DFT results

Within a fit to the RPA's screening (on r²SCAN's bands), In₆MoO₁₂ (R3̄) is found to have an inverse range of the screening of 1.39 Å⁻¹.

Within a hydrogen-like model (on r²SCAN+rVV10's band mass), interstitial F in AgSbSe (Pnma) (remark: a hydrogen-like estimate) is found to have a defect's acceptor level, above the valence-band top of 0.02 eV and a defect's deepest level, from the nearer band edge of 0.02 eV.

Experimentally, Sb2S3 (Pnma) has a density of 4.61 g/cm³ (orthorhombic, single crystal, 293 K) and a cohesive energy of 3.12 eV per atom (heats of formation). stibnite (antimony trisulfide) (Pnma) was studied in r²SCAN+rVV10, where its density equals 4.38 g/cm³ and its cohesive energy equals 3.25 eV/atom.

Within HSE06, as a correction to r²SCAN+rVV10, the (1110) surface of CdZn4Se5 (I-4m2) is found to have an ionisation energy by HSE06 at the most stable face of 6.22 eV and an electron affinity by HSE06 of 4.00 eV.